First-principles data

[r²SCAN+rVV10] ethanol on the clean W(110) surface, non-dissociative adsorption, θ = 0.88 nm⁻²: distortion energy of the surface on adsorption = 0.11 eV, adsorbate distortion energy = 0.05 eV, interaction term of the adsorption energy, with adsorbate and surface in their deformed geometries = -1.30 eV, Ec^nl contribution to E_ads = -0.31 eV
[r²SCAN+rVV10] NH adsorption complex on OH-covered amorphous SiO2, with 4.1 OH groups/nm², non-dissociative adsorption, θ = 0.69 nm⁻² (remark: one small patch, and a learned potential made the glass; the surface is metastable, as it has a lower form; at best metastable, as a reacted form is lower in r2SCAN+rVV10): distortion energy of the surface on adsorption = 0.05 eV, adsorbate distortion energy = 0.00 eV, interaction term of the adsorption energy, with adsorbate and surface in their deformed geometries = -0.43 eV, Ec^nl contribution to E_ads = -0.06 eV, change in zero-point energy upon adsorption = 0.06 eV, highest normal-mode wavenumber of the adsorbate in the harmonic approximation = 3332 cm^-1
[r²SCAN+rVV10] Me2S2 adsorbed on hydroxylated α-Al2O3(0001), with 15.3 bridging OH per nm², coverage 0.73 per nm², intact: distortion energy of the surface on adsorption = 0.03 eV, adsorbate distortion energy = 0.01 eV, interaction term of the adsorption energy, with adsorbate and surface in their deformed geometries = -0.62 eV, Ec^nl contribution to E_ads = -0.29 eV
[r²SCAN+rVV10] TiCl4 adsorbed on fluorinated monoclinic HfO2(-111), with 18.3 F per nm², coverage 0.76 per nm², intact (remark: partly dissociated, with a bond stretched by over 18%; the surface is metastable, as it has a lower form; a bond of the surface opens): distortion energy of the surface on adsorption = 2.17 eV, adsorbate distortion energy = 2.17 eV, interaction term of the adsorption energy, with adsorbate and surface in their deformed geometries = -5.38 eV, Ec^nl contribution to E_ads = -0.51 eV, change in zero-point energy upon adsorption = 0.03 eV, highest normal-mode wavenumber of the adsorbate in the harmonic approximation = 477 cm^-1
[r²SCAN+rVV10] SiMe3(OEt) adsorbed on Si(100)-(2×1), with one Cl on each dimer atom, coverage 0.85 per nm², intact: distortion energy of the surface on adsorption = 0.00 eV, adsorbate distortion energy = 0.01 eV, interaction term of the adsorption energy, with adsorbate and surface in their deformed geometries = -0.42 eV, Ec^nl contribution to E_ads = -0.30 eV
[r²SCAN+rVV10] HfCl4 on the (0001) face of β-Si3N4 with surface densities of 6.0 nm⁻² Cl and 6.0 nm⁻² NH, non-dissociative adsorption, θ = 0.67 nm⁻²: distortion energy of the surface on adsorption = 0.00 eV, adsorbate distortion energy = 0.00 eV, interaction term of the adsorption energy, with adsorbate and surface in their deformed geometries = -0.33 eV, Ec^nl contribution to E_ads = -0.26 eV, change in zero-point energy upon adsorption = 0.01 eV, highest normal-mode wavenumber of the adsorbate in the harmonic approximation = 398 cm^-1
[r²SCAN+rVV10] AlMe3 adsorbed on TiN(111), with a full layer of F in the places of the next N, non-dissociative adsorption, θ = 1.08 nm⁻² (remark: an idealized termination): distortion energy of the surface on adsorption = 0.08 eV, adsorbate distortion energy = 0.09 eV, interaction term of the adsorption energy, with adsorbate and surface in their deformed geometries = -0.71 eV, Ec^nl contribution to E_ads = -0.36 eV
[r²SCAN+rVV10] adsorbed SiHCl3 on hydroxylated anatase-TiO2(001), 4.7 terminal OH/nm², non-dissociative adsorption, θ = 0.78 nm⁻² (remark: distant slab atoms move, so it may depend on the cell's size; the real surface's reconstruction is left out): distortion energy of the surface on adsorption = 2.22 eV, adsorbate distortion energy = 2.82 eV, interaction term of the adsorption energy, with adsorbate and surface in their deformed geometries = -5.90 eV, Ec^nl contribution to E_ads = -0.49 eV, change in zero-point energy upon adsorption = 0.04 eV, highest normal-mode wavenumber of the adsorbate in the harmonic approximation = 2308 cm^-1
[r²SCAN+rVV10] PMe3 adsorbed on bare Cu(111), non-dissociative adsorption, θ = 1.14 nm⁻²: distortion energy of the surface on adsorption = 0.05 eV, adsorbate distortion energy = 0.05 eV, interaction term of the adsorption energy, with adsorbate and surface in their deformed geometries = -1.86 eV, Ec^nl contribution to E_ads = -0.45 eV
[r²SCAN+rVV10] TiCl4/monoclinic WO3(001) adsorption system, bare surface, non-dissociative adsorption, θ = 0.92 nm⁻²: distortion energy of the surface on adsorption = 0.47 eV, adsorbate distortion energy = 0.76 eV, interaction term of the adsorption energy, with adsorbate and surface in their deformed geometries = -2.38 eV, Ec^nl contribution to E_ads = -0.52 eV, change in zero-point energy upon adsorption = 0.02 eV, highest normal-mode wavenumber of the adsorbate in the harmonic approximation = 474 cm^-1
[r²SCAN+rVV10] SiH3 adsorbed on the clean RuAl(110) surface, non-dissociative adsorption, θ = 1.00 nm⁻² (remark: partly dissociated, with a bond stretched by over 18%; at best metastable, as a reacted form is lower in r2SCAN+rVV10): distortion energy of the surface on adsorption = 0.39 eV, adsorbate distortion energy = 0.79 eV, interaction term of the adsorption energy, with adsorbate and surface in their deformed geometries = -4.26 eV, Ec^nl contribution to E_ads = -0.22 eV, change in zero-point energy upon adsorption = 0.06 eV, highest normal-mode wavenumber of the adsorbate in the harmonic approximation = 2135 cm^-1
[r²SCAN+rVV10] HfBr4 over Ru(0001) partly covered by a (2×2) O adlayer of one-quarter monolayer in hcp threefold hollows, non-dissociative adsorption, θ = 0.99 nm⁻² (remark: partly dissociated, with a bond stretched by over 18%; a bond of the surface opens): distortion energy of the surface on adsorption = 1.78 eV, adsorbate distortion energy = 3.19 eV, interaction term of the adsorption energy, with adsorbate and surface in their deformed geometries = -8.39 eV, Ec^nl contribution to E_ads = -1.01 eV, change in zero-point energy upon adsorption = 0.02 eV, highest normal-mode wavenumber of the adsorbate in the harmonic approximation = 243 cm^-1
[r²SCAN+rVV10] SiMe3(OMe) adsorbed on bare NiSi(010), in the setting Pnma, whose b is the shortest axis, coverage 0.89 per nm², intact (remark: the thin slab distorts; the surface is metastable, as it has a lower form): distortion energy of the surface on adsorption = 0.03 eV, adsorbate distortion energy = 0.27 eV, interaction term of the adsorption energy, with adsorbate and surface in their deformed geometries = -1.38 eV, Ec^nl contribution to E_ads = -0.52 eV